Calculated properties

second transition state in the aqueous cleavage of the Ge-O bond of Ge(OH)3-OSiH3 (a cluster model of SiGe's oxide) by HF, 4 further explicit waters, etchant at 1 mol/L, associative path; at this point: H transfer by ωB97M-V/SMD//B3LYP-D4 => WBI(Ge–O_leaving) 0.44, partial charge on the central Ge from IAO population analysis 1.77 e, IAO-derived partial atomic charge on the O being displaced -0.89 e
the first intermediate in the aqueous cleavage of the Ge-O bond of Ge(GeH3)2(OH)-OGeH3 (a cluster model of germanium's native oxide) by H2O2 (keeping its O-O bond), 3 further explicit waters, etchant at 1 mol/L, associative path; at this point: adduct by ωB97M-V/SMD//B3LYP-D4 => WBI(Ge–O_leaving) 0.61, partial charge on the central Ge from IAO population analysis 0.88 e, IAO-derived partial atomic charge on the O being displaced -0.86 e
TS1 for Ge-O cleavage of Ge(OH)$_3$-OGe(OH)$_3$ (GeO$_2$ cluster model) by aqueous F⁻, 6 further explicit waters, etchant at 1 mol/L, associative path; at this point: Ge-F forms by ωB97M-V/SMD//B3LYP-D4 => WBI(Ge–O_leaving) 0.69, partial charge on the central Ge from IAO population analysis 1.74 e, IAO-derived partial atomic charge on the O being displaced -0.92 e, Wiberg bond index of the forming Ge–F bond 0.16
IM2 (aqueous Ge–O cleavage by HF$_2$⁻, Ge(OH)$_3$-OGe(OH)$_3$ cluster model of GeO$_2$), 4 further explicit waters, etchant at 1 mol/L, associative path; at this point: adduct by ωB97M-V/SMD//B3LYP-D4 => WBI(Ge–O_leaving) 0.41, partial charge on the central Ge from IAO population analysis 1.77 e, IAO-derived partial atomic charge on the O being displaced -0.82 e, Wiberg bond index (WBI) for the new Ge-F bond 0.50
the third intermediate in the aqueous cleavage of the Ge-O bond of Ge(OH)-OGeOH (a cluster model of GeO) by HF, 3 further explicit waters, etchant at 1 mol/L, associative path; at this point: adduct by ωB97M-V/SMD//B3LYP-D4 => WBI(Ge–O_leaving) 0.52, partial charge on the central Ge from IAO population analysis 0.91 e, IAO-derived partial atomic charge on the O being displaced -0.76 e, Wiberg bond index (WBI) for the new Ge-F bond 0.58
first transition state for Ge–O bond cleavage in GeH(SiH$_3$)$_2$-OH (SiGe cluster model) by H$_3$PO$_4$ in water, 3 further explicit waters, etchant at 1 mol/L, associative path; at this point: Ge-O forms and H transfer by ωB97M-V/SMD//B3LYP-D4 => WBI(Ge–O_leaving) 0.53, partial charge on the central Ge from IAO population analysis 0.45 e, IAO-derived partial atomic charge on the O being displaced -0.79 e, Wiberg bond index of the forming Ge–O bond 0.17
second intermediate of Ge-O bond breaking in the aqueous etching of GeO$_2$ by H$_3$PO$_4$ (modeled with the Ge(OGeH$_3$)$_2$(OH)-OGeH$_3$ cluster), 3 further explicit waters, etchant at 1 mol/L, associative path; at this point: adduct by ωB97M-V/SMD//B3LYP-D4 => WBI(Ge–O_leaving) 0.42, partial charge on the central Ge from IAO population analysis 1.71 e, IAO-derived partial atomic charge on the O being displaced -0.78 e
GeO$_2$ model cluster Ge(OH)$_3$-OGe(OH)$_3$ at the second transition state of its germanium–oxygen bond scission by H$_3$PO$_4$ in aqueous medium, 1 further explicit water, etchant at 1 mol/L, associative path; at this point: H transfer by ωB97M-V/SMD//B3LYP-D4 => WBI(Ge–O_leaving) 0.71, partial charge on the central Ge from IAO population analysis 1.76 e, IAO-derived partial atomic charge on the O being displaced -0.93 e
first transition state in the aqueous cleavage of the Ge-O bond of Ge(OH)3-OH by OH⁻, 3 further explicit waters, etchant at 1 mol/L, associative path; at this point: Ge-O forms and H transfer by ωB97M-V/SMD//B3LYP-D4 => WBI(Ge–O_leaving) 0.72, partial charge on the central Ge from IAO population analysis 1.71 e, IAO-derived partial atomic charge on the O being displaced -0.89 e, Wiberg bond index of the forming Ge–O bond 0.29
first TS for hydrolysing the Ge-O bond of the Ge(OGeH$_3$)(OH)$_2$-OGeH$_3$ cluster, a model of GeO$_2$, in acid with H$_3$O⁺ in water, 3 further explicit waters, etchant at 1 mol/L, associative path; at this point: Ge-O forms and H transfer by ωB97M-V/SMD//B3LYP-D4 => WBI(Ge–O_leaving) 0.58, partial charge on the central Ge from IAO population analysis 1.73 e, IAO-derived partial atomic charge on the O being displaced -0.83 e, Wiberg bond index of the forming Ge–O bond 0.22
third transition state in the aqueous cleavage of the Ge-O bond of Ge(OH)F2-OSiH3 (a cluster model of SiGe's oxide) by water, 3 further explicit waters, in pure water, associative path; at this point: 2 H transfers by ωB97M-V/SMD//B3LYP-D4 => WBI(Ge–O_leaving) 0.56, partial charge on the central Ge from IAO population analysis 1.76 e, IAO-derived partial atomic charge on the O being displaced -0.96 e